DFT results

| Formula | Symmetry | Case | Method | Remark | Result | experimental value |
|---|---|---|---|---|---|---|
| I2 Mg2 Se1 | P3̄m1, no. 164 | nanosheet, 1 ML | HSE06+D3 | - | EA 3.24 eV | - |
| Sn1 Te5 Tl2 | Fmmm, no. 69 | - | vdW-DF3-opt1 | - | theoretical highest occupied to lowest unoccupied eigenvalue gap 0.000 eV | - |
| YCu2Zn | Pnma | (100) surface, 6.8 Å film | HSE12+SOC | doubtful: it includes the strain energy of another functional's geometry | specific surface energy 1.38 J m⁻² | - |
| Ba3SrNb2O9 | P-3m1 | - | HSE06 | - | length of lattice vector a 5.933 Å; length of lattice vector c 7.690 Å | - |
| Ti3MoGa2 | Cmmm | - | PET-OMAD-S (machine-learned potential) | - | V/N 15.2 Å³ per atom | - |
| B6 Np1 | P4/mmm, no. 123 | neutral missing B atom (VB) (site 2 of 2), 28-atom host supercell, B-rich regime | MACE-MPA-0 (machine-learned potential) | - | E_form 1.44 eV | - |
| ScBiSe | P4/nmm | - | PBEsol | - | V/N 24.2 Å³ per atom | - |
| Be1 F3 Rb1 | P2₁2₁2₁, no. 19 | neutral H in an interstitial position (Hᵢ), 40-atom cell, chemical potentials of the pure elements | OFR2 | doubtful: it includes the strain energy of another functional's geometry | E_form 2.27 eV | - |
| Ag1 Au1 Zr2 | I4/mmm, no. 139 | (100)-oriented surface, 8.5 Å slab | HISS | doubtful: it includes the strain energy of another functional's geometry | specific surface energy 1.51 J m⁻² | - |
| Co2 Fe5 Mn1 | Cmm2, no. 35 | (010)-oriented surface, 5.9 Å slab | MACE-MPA-0 (machine-learned potential) | - | specific surface energy 2.38 J m⁻² | - |
| Hf1 S4 Se2 Sn2 | C2/m, no. 12 | nanosheet, 1 ML | rVV10 | - | hole effective mass m_h* harmonically averaged over directions 0.228 m_0 | - |
| ScZrN2 | P4/mmm | (110) surface, 11.3 Å film | r2SCAN | - | specific surface energy 1.58 J m⁻² | - |
| In5Al3Sb8 | Amm2 | Sn substituting for Sb (site 4 of 6), 1 in 16 | PBEsol | - | theoretical highest occupied to lowest unoccupied eigenvalue gap 0.000 eV | - |
| Ba1 Zn5 | Cmcm, no. 63 | substitutional Ca impurity at the Ba site (CaBa), 1 out of 4 | HSE06 | - | near-Fermi-level density of states (DOS, window half-width ≈ 0.4 eV) 0.345 states/eV per atom | - |
| tetragonal SrCuO₂ | - | substitutional Al impurity at the Cu site (AlCu), with 12.5% aluminum | HSE06 | - | near-Fermi-level density of states (DOS, window half-width ≈ 0.4 eV) 0.125 states/eV per atom | - |
| Hf1 N4 Ti1 Zr2 | P3m1, no. 156 | neutral Hf-on-Ti antisite (HfTi), 32 atoms per supercell | WC | - | near-Fermi-level density of states (DOS, window half-width ≈ 0.4 eV) 0.287 states/eV per atom | - |
| O6 Pb1 Sr1 Te1 | P312, no. 149 | neutral native O interstitial (Oᵢ), 27 atoms per supercell | HSE06 | - | theoretical largest eigenvalue gap in the neighborhood of the Fermi level 2.885 eV; theoretical highest occupied to lowest unoccupied eigenvalue gap 2.885 eV | - |
| Ga1 O1 | Imm2, no. 44 | (110)-oriented surface, 11.5 Å slab | SG4 | - | vacuum work function 4.90 eV | - |
| Cr1 Mo1 Nb1 Ta1 | F4̄3m, no. 216 | - | SevenNet-l3i5 (machine-learned potential) | - | V/N 16.0 Å³ per atom | - |
| As1 Ga3 In3 Sb5 | Cm, no. 8 | neutral native In interstitial (Inᵢ), 36 atoms per supercell | r2SCAN | - | near-Fermi-level density of states (DOS, window half-width ≈ 0.4 eV) 0.123 states/eV per atom | - |
| CsRhSe2 | R-3m | - | HSE06 | - | V/N 25.2 Å³ per atom | - |
| Co3 Cu10 Ni3 | Cmmm, no. 65 | - | PET-OMat-S (machine-learned potential) | - | formation energy from the elements 0.12 eV atom⁻¹ | - |
| Mo1 N1 | Pm3̄m, no. 221 | - | r2SCAN | - | length of lattice vector a 4.098 Å; mass per unit volume 7.959 g/cc; mean nearest-neighbour (NN) spacing 2.049 Å; Mo–neighbour distance averaged over the 4 closest atoms 2.049 Å | Mo1 N1 (hexagonal): density 9.2 g/cm³ (298 K) |
| Hf3 Ir1 Sb2 Zr3 | P31m, no. 157 | substitutional Mn impurity at the Zr site (MnZr), 1 out of 9 | HSE06 | - | near-Fermi-level density of states (DOS, window half-width ≈ 0.4 eV) 0.507 states/eV per atom; spin polarization ratio near the Fermi energy 4.03 %; total spin magnetic moment of the cell 4.102 Bohr magnetons; maximum local spin moment 4.499 Bohr magnetons | - |